Calculated properties

a dielectric-dependent hybrid+SOC run on SrSnO3/LaScO3 heterostructure (substrate: LaScO3(001)) (remark: this method failed a lab check: barrier for electrons) finished: conduction band discontinuity ΔE_c (positive if higher in LaScO3) = 2.504 eV
HSE06+SOC run on AlSb/AlGaSb (Al fraction 0.8125) heterostructure (substrate: AlSb(110)) finished: conduction band discontinuity ΔE_c (positive if higher in Al0.8125Ga0.1875Sb) = -0.011 eV, valence band discontinuity ΔE_v (positive if higher in AlSb) = -0.096 eV, calculated band gap E_g of AlSb = 1.543 eV, calculated band gap E_g of Al0.8125Ga0.1875Sb = 1.437 eV
a dielectric-dependent hybrid+SOC run on KTa0.25Nb0.75O3/KNbO3 heterostructure (substrate: NaTa0.25Nb0.75O3(001)) (remark: this method failed a lab check: barrier for electrons) finished: conduction band discontinuity ΔE_c (positive if higher in KNbO3) = -0.100 eV
HSE06+SOC run on Hg0.5625Cd0.3125Mg0.125Te/CdSeTe (Te fraction 0.8125) heterostructure (substrate: CdTe(001)) finished: conduction band discontinuity ΔE_c (positive if higher in CdSe0.1875Te0.8125) = 0.394 eV, valence band discontinuity ΔE_v (positive if higher in Hg0.5625Cd0.3125Mg0.125Te) = 0.228 eV, calculated band gap E_g of Hg0.5625Cd0.3125Mg0.125Te = 0.506 eV, calculated band gap E_g of CdSe0.1875Te0.8125 = 1.128 eV
HSE06+SOC run on In0.6875Al0.1875Ga0.125As/AlSb on GaSb(001) finished: conduction band discontinuity ΔE_c (positive if higher in AlSb) = 1.163 eV, valence band discontinuity ΔE_v (positive if higher in In0.6875Al0.1875Ga0.125As) = -0.199 eV, calculated band gap E_g of In0.6875Al0.1875Ga0.125As = 0.492 eV, calculated band gap E_g of AlSb = 1.456 eV
a dielectric-dependent hybrid+SOC run on KTaO3/BiAl0.25Sc0.75O3 on BiAl0.25Sc0.75O3(001) (remark: this method failed a lab check: barrier for electrons) finished: conduction band discontinuity ΔE_c (positive if higher in BiAl0.25Sc0.75O3) = 0.466 eV
a dielectric-dependent hybrid+SOC run on Sr0.5Pb0.5ZrO3/BaSnO3 heterostructure (substrate: BaSnO3(001)) (remark: this method failed a lab check: barrier for electrons) finished: conduction band discontinuity ΔE_c (positive if higher in BaSnO3) = -2.539 eV
HSE06+SOC run on AlAsP (P fraction 0.1875)/AlAsP (P fraction 0.4375) heterostructure (substrate: AlAs0.8125P0.1875(110)) finished: conduction band discontinuity ΔE_c (positive if higher in AlAs0.5625P0.4375) = -0.072 eV, valence band discontinuity ΔE_v (positive if higher in AlAs0.8125P0.1875) = 0.086 eV, calculated band gap E_g of AlAs0.8125P0.1875 = 1.995 eV, calculated band gap E_g of AlAs0.5625P0.4375 = 2.009 eV
HSE06+SOC run on In0.1875Ga0.8125As0.8125Sb0.1875/GaAsSb (Sb fraction 0.375) heterostructure (substrate: AlP0.4375Sb0.5625(001)) finished: conduction band discontinuity ΔE_c (positive if higher in GaAs0.625Sb0.375) = 0.225 eV, valence band discontinuity ΔE_v (positive if higher in In0.1875Ga0.8125As0.8125Sb0.1875) = -0.161 eV, calculated band gap E_g of In0.1875Ga0.8125As0.8125Sb0.1875 = 0.630 eV, calculated band gap E_g of GaAs0.625Sb0.375 = 0.693 eV
HSE06+SOC run on In0.625Ga0.375As0.75P0.25/InP heterostructure (substrate: InP(001)) finished: conduction band discontinuity ΔE_c (positive if higher in InP) = 0.255 eV, valence band discontinuity ΔE_v (positive if higher in In0.625Ga0.375As0.75P0.25) = 0.365 eV, calculated band gap E_g of In0.625Ga0.375As0.75P0.25 = 0.764 eV, calculated band gap E_g of InP = 1.384 eV
HSE06+SOC run on Ge/SiGe (Ge fraction 0.65625) heterostructure (substrate: Ge(001)) finished: conduction band discontinuity ΔE_c (positive if higher in Si0.34375Ge0.65625) = -0.179 eV, valence band discontinuity ΔE_v (positive if higher in Ge) = 0.200 eV, calculated band gap E_g of Ge = 0.716 eV, calculated band gap E_g of Si0.34375Ge0.65625 = 0.737 eV
HSE06+SOC run on InAlP (In fraction 0.0625)/AlAsP (P fraction 0.8125) heterostructure (substrate: GaP(001)) finished: conduction band discontinuity ΔE_c (positive if higher in AlAs0.1875P0.8125) = -0.034 eV, valence band discontinuity ΔE_v (positive if higher in In0.0625Al0.9375P) = -0.087 eV, calculated band gap E_g of In0.0625Al0.9375P = 2.150 eV, calculated band gap E_g of AlAs0.1875P0.8125 = 2.029 eV
HSE06+SOC run on Si0.75Ge0.25/Si0.46875Ge0.53125 on Si0.75Ge0.25(001) finished: conduction band discontinuity ΔE_c (positive if higher in Si0.46875Ge0.53125) = 0.144 eV, valence band discontinuity ΔE_v (positive if higher in Si0.75Ge0.25) = -0.285 eV, calculated band gap E_g of Si0.75Ge0.25 = 1.020 eV, calculated band gap E_g of Si0.46875Ge0.53125 = 0.879 eV
HSE06+SOC run on SiGe (Ge fraction 0.21875)/SiGe (Ge fraction 0.03125) heterostructure (substrate: Si0.96875Sn0.03125(001)) finished: conduction band discontinuity ΔE_c (positive if higher in Si0.96875Ge0.03125) = -0.143 eV, valence band discontinuity ΔE_v (positive if higher in Si0.78125Ge0.21875) = 0.143 eV, calculated band gap E_g of Si0.78125Ge0.21875 = 1.031 eV, calculated band gap E_g of Si0.96875Ge0.03125 = 1.031 eV
HSE06+SOC run on CdMgS (Cd fraction 0.625)/ZnS0.0625Se0.375Te0.5625 heterostructure (substrate: GaAs(001)) finished: conduction band discontinuity ΔE_c (positive if higher in ZnS0.0625Se0.375Te0.5625) = 0.690 eV, valence band discontinuity ΔE_v (positive if higher in Cd0.625Mg0.375S) = -1.657 eV, calculated band gap E_g of Cd0.625Mg0.375S = 2.828 eV, calculated band gap E_g of ZnS0.0625Se0.375Te0.5625 = 1.861 eV
HSE06+SOC run on SiSn (Sn fraction 0.125)/Si heterostructure (substrate: Si0.75Ge0.25(001)) finished: conduction band discontinuity ΔE_c (positive if higher in Si) = -0.124 eV, valence band discontinuity ΔE_v (positive if higher in Si0.875Sn0.125) = 0.365 eV, calculated band gap E_g of Si0.875Sn0.125 = 0.721 eV, calculated band gap E_g of Si = 0.961 eV
HSE06+SOC run on InAlAs (In fraction 0.625)/InGaP (In fraction 0.9375) heterostructure (substrate: In0.9375Ga0.0625P(001)) finished: conduction band discontinuity ΔE_c (positive if higher in In0.9375Ga0.0625P) = -0.051 eV, valence band discontinuity ΔE_v (positive if higher in In0.625Al0.375As) = 0.305 eV, calculated band gap E_g of In0.625Al0.375As = 1.158 eV, calculated band gap E_g of In0.9375Ga0.0625P = 1.412 eV
HSE06+SOC run on InGaN (In fraction 0.125)/In0.0625Al0.1875Ga0.75N heterostructure (substrate: In0.125Ga0.875N(0001)) finished: conduction band discontinuity ΔE_c (positive if higher in In0.0625Al0.1875Ga0.75N) = 0.346 eV, calculated band gap E_g of In0.125Ga0.875N = 2.689 eV, calculated band gap E_g of In0.0625Al0.1875Ga0.75N = 3.217 eV
HSE06+SOC run on InAlAs (In fraction 0.1875)/InAlAs (In fraction 0.5) heterostructure (substrate: InP(110)) finished: conduction band discontinuity ΔE_c (positive if higher in In0.5Al0.5As) = -0.303 eV, valence band discontinuity ΔE_v (positive if higher in In0.1875Al0.8125As) = -0.061 eV, calculated band gap E_g of In0.1875Al0.8125As = 1.784 eV, calculated band gap E_g of In0.5Al0.5As = 1.420 eV
HSE06+SOC run on AlSb/InGaAs (In fraction 0.6875) heterostructure (substrate: AlP0.3125Sb0.6875(001)) finished: conduction band discontinuity ΔE_c (positive if higher in In0.6875Ga0.3125As) = -1.106 eV, valence band discontinuity ΔE_v (positive if higher in AlSb) = 0.381 eV, calculated band gap E_g of AlSb = 1.185 eV, calculated band gap E_g of In0.6875Ga0.3125As = 0.459 eV
a dielectric-dependent hybrid+SOC run on K0.5Na0.5TaO3/LaGa0.5Sc0.5O3 heterostructure (substrate: K0.5Na0.5TaO3(001)) (remark: this method failed a lab check: barrier for electrons) finished: conduction band discontinuity ΔE_c (positive if higher in LaGa0.5Sc0.5O3) = 2.889 eV
HSE06+SOC run on In0.5625Al0.1875Ga0.25P/Al0.75Ga0.25As0.875P0.125 heterostructure (substrate: GaAs(001)) finished: conduction band discontinuity ΔE_c (positive if higher in Al0.75Ga0.25As0.875P0.125) = -0.027 eV, valence band discontinuity ΔE_v (positive if higher in In0.5625Al0.1875Ga0.25P) = -0.104 eV, calculated band gap E_g of In0.5625Al0.1875Ga0.25P = 2.085 eV, calculated band gap E_g of Al0.75Ga0.25As0.875P0.125 = 1.954 eV
HSE06+SOC run on SiGe (Ge fraction 0.5)/SiGe (Ge fraction 0.375) heterostructure (substrate: Si(001)) finished: conduction band discontinuity ΔE_c (positive if higher in Si0.625Ge0.375) = -0.054 eV, valence band discontinuity ΔE_v (positive if higher in Si0.5Ge0.5) = 0.129 eV, calculated band gap E_g of Si0.5Ge0.5 = 0.781 eV, calculated band gap E_g of Si0.625Ge0.375 = 0.856 eV
a dielectric-dependent hybrid+SOC run on La0.5Bi0.5ScO3/AgNbO3 heterostructure (substrate: GdScO3(001)) (remark: this method failed a lab check: barrier for electrons) finished: conduction band discontinuity ΔE_c (positive if higher in AgNbO3) = -1.585 eV